Calculated properties

* cubic Y2O3 (Ia-3): DFT (PBE) formation energy -3.6 eV/atom [experiment: formation enthalpy = -455.4 kcal/mol (cubic, 298 K)]
* orthorhombic tantalum(V) oxide (Pmmn): optB86b-vdW (remark: doubtful: it includes the strain energy of another functional's geometry) formation energy -3.0 eV/atom [experiment: Ta2O5 (phase not stated): formation enthalpy = -2090 kJ/mol (298 K)]
* cubic ordered Sn₀.₆₂₅Si₀.₃₇₅ (P4̄3m): PET-OMAD-S (machine-learned potential) formation energy 0.1 eV/atom
* orthorhombic ordered Ge₀.₂₅Sn₀.₂₅Si₀.₅O₂ (Immm): r2SCAN meta-GGA (remark: doubtful: it includes the strain energy of another functional's geometry) formation energy -2.3 eV/atom
* rhombohedral indium monoselenide (R3m), atomically thin sheet, layer count 1: SevenNet-l3i5+D3(BJ) (machine-learned potential) formation energy -0.4 eV/atom
* orthorhombic PdPtSn₈ (C222): r2SCAN meta-GGA formation energy -0.2 eV/atom
* orthorhombic TiW₄ (Fmmm): DFT (PBEsol) formation energy 0.0 eV/atom
* SnSi2 (Cm): r2SCAN meta-GGA (remark: doubtful: it includes the strain energy of another functional's geometry) formation energy 0.1 eV/atom
* tetragonal TiTaO₄ (I4̄m2): MACE-MPA-0 (machine-learned potential) formation energy -3.0 eV/atom
* Hf2ZrTi5N4 (Amm2): DFT (PBE) (remark: doubtful: it includes the strain energy of another functional's geometry) formation energy -1.3 eV/atom
* monoclinic PbSiGe₂ (Cm): RPBE formation energy 0.2 eV/atom
* α-germanium monoselenide: PET-OMat-S (machine-learned potential) (remark: doubtful: it includes the strain energy of another functional's geometry) formation energy -0.2 eV/atom [experiment: formation enthalpy = -50.3 kJ/mol (298.15 K, fluorine combustion calorimetry)]